Simulation summary

## Na2BePbP2 in P3m1, biaxial ε∥ = -3%, (0001) plane
DFT-LDA results
energy difference ΔE with respect to the unstrained lattice: 17.63 meV/atom
average in-plane stress (tensile positive): -4.549 GPa

## AlB2-type zirconium diboride, [0001] axis strained by +2%, remaining dimensions unchanged
SevenNet-l3i5 (machine-learned potential) results
energy difference ΔE with respect to the unstrained lattice: 5.349 meV/atom
uniaxial stress (+ tensile, − compressive): 8.093 GPa

## Pd4Cu3Sn2 in C2/m, biaxial ε∥ = -1%, (100) plane
SevenNet-l3i5 (machine-learned potential) results
energy difference ΔE with respect to the unstrained lattice: 1.574 meV/atom
average in-plane stress (tensile positive): -1.631 GPa

## Sc2ZrTiCo4 in P4/mmm, +1.2% biaxial strain in the (100) plane
MACE-MPA-0 (machine-learned potential) results
energy difference ΔE with respect to the unstrained lattice: 2.521 meV/atom
average in-plane stress (tensile positive): 2.221 GPa

## orthorhombic cesium lead bromide in Pnma, -1.6% [010] uniaxial strain
MACE-MPA-0 (machine-learned potential) results
energy difference ΔE with respect to the unstrained lattice: 0.590 meV/atom
uniaxial stress (+ tensile, − compressive): -0.288 GPa

## VReFe4 in F-43m, biaxial ε∥ = +2%, (001) plane
vdW-DF2 results
remark: doubtful
energy difference ΔE with respect to the unstrained lattice: 7.411 meV/atom
average in-plane stress (tensile positive): 4.682 GPa

## HfZrTi2Se8, sheet, +1% uniaxial strain in its plane, at right angles to a shortest lattice vector
r²SCAN results
energy difference ΔE with respect to the unstrained lattice: 0.767 meV/atom
uniaxial stress as force per unit width (positive for tension): 0.705 N/m

## Hg3Zn3S4Se2 in P3m1, [11-20] axis strained by +1.5%, remaining dimensions unchanged
PET-OMat-S+D3(BJ) (machine-learned potential) results
energy difference ΔE with respect to the unstrained lattice: 1.326 meV/atom
uniaxial stress (+ tensile, − compressive): 1.183 GPa